Simulation summary

According to r²SCAN, Bi7Y8Te9 (P-4m2) has a bulk modulus of 61 GPa.

According to r2SCAN+D4, BiAl5Si2Te4 (C2/m) has a bulk modulus of 28 GPa.

At the r²SCAN level, SrYScHf2N5 (R3m) shows a formation energy of -1.84 eV/atom.

According to r²SCAN, Ac3GeS2 (I4/mmm) has a magnetic moment of 0.00 μB/atom.

According to r²SCAN, Zr2CO2 (P-3m1) has a formation energy of -2.51 eV/atom.

According to the study of a defect (r2SCAN, against HSE06's band edges, with one trapped carrier's self-interaction removed), a gallium dopant on a germanium site (Ga_Ge) in RbGeON (Ima2) has a dopant's formation energy in mid-gap of 1.20 eV.

At the r²SCAN level, Ru3ReLu2 (P6_3/mmc) shows a calculated band gap of 0.00 eV.

According to r²SCAN, lithium strontium orthosilicate (Li2SrSiO4) (I-42m) has a magnetic moment of 0.00 μB/atom.

According to r²SCAN, the (10-14) surface of Ba4Zn4Ge19 (R3c) (remark: may be polar) has a surface energy of 0.77 J/m2.

According to r2SCAN+rVV10, TaGaCs2Se4S (C2) has a shear modulus of 5 GPa and a Young's modulus of 15 GPa.

At the r2SCAN+rVV10 level, BePb26S27 (P3m1) shows a formation energy of -0.67 eV/atom.

According to r2SCAN+U, a neutral vacancy on the oxygen sublattice (V_O) in WFe7Sr8O24 (Pm-3m) (O-rich) has a formation energy of 1.35 eV.

At the r²SCAN level, the (010) surface plane of Cu2NiSrBa (Cmcm) (no spin) shows a work function of 2.12 eV.

According to HSE06, Ta2HfCdO8 (C2/c) has an electronic permittivity of 4.29, a lowest optical vibration at Γ of 60 cm⁻¹ and a highest vibration at Γ, with the longitudinal shift of 864 cm⁻¹.

According to r²SCAN, Y5Ge4Se14 (C2/m) has a volume of 29.0 Å³/atom.

At the r²SCAN level, the (102) surface plane of Re4V3Nb (I4/mmm) shows a surface energy of 3.54 J/m2.

According to r2SCAN+rVV10, NaSn2O6H3 (Cm) has a density of 4.70 g/cm³, an energy above competing phases of 44 meV/atom and a cohesive energy of 4.29 eV/atom.

At the r²SCAN level, ZrCuCsSe3 (Cmcm) shows a formation energy of -1.34 eV/atom.

At the PBEsol level, the (0001) surface of Ti4Pt2C2N (P-3m1) shows a work function of 4.49 eV.

At the r²SCAN level, the (100) surface plane of Os10Ta3Hf2Sc5 (I4/mmm) shows a surface energy of 2.85 J/m2.

At the r2SCAN+rVV10 level, Y6N5 (C2/m) shows a bulk modulus of 141 GPa.

At the HSE06 level, Zn3Ge7P6 (I-43m) shows a calculated band gap of 0.92 eV.

According to r2SCAN+rVV10, the (010) surface plane of LiSn2O6H3 (Pnma) has an ionization potential of 7.76 eV.

At the PBEsol level, SnPbAu6 (P4/nmm) shows a shear modulus of 5 GPa and a Young's modulus of 16 GPa.